DFT results

## V on Ru's site in amorphous Ru46W28N26, mean over sites
PBEsol on r2SCAN geometries results
remark: not checked against measurements; a learned potential made the glass; other atoms move most in some hops; some hops don't start from their lowest state; only 2 sites gave a value; sites were chosen for an easy hop of the host's atom
E_m into a neighbouring V_Ru: 0.35 eV

## Bi-for-Ru substitution in amorphous Ru₅₀Ti₅₀, averaged over sites
PBEsol on r2SCAN geometries results
remark: not checked against measurements; a learned potential made the glass; some hops end in hardly any well; only 2 sites gave a value; sites were chosen for an easy hop of the host's atom
E_m into a neighbouring V_Ru: 0.40 eV